## PaI4Cl [No. 87]
r²SCAN shifted to the HSE06 gap with spin–orbit coupling results
long-wavelength refractive index: 2.19
high-frequency dielectric constant: 4.79
optical constant n at 589 nm: 2.50
long-wavelength refractive-index anisotropy: 0.331
optical anisotropy Δn (589 nm): 0.469
direct absorption onset at α = 1 μm⁻¹: 2.21 eV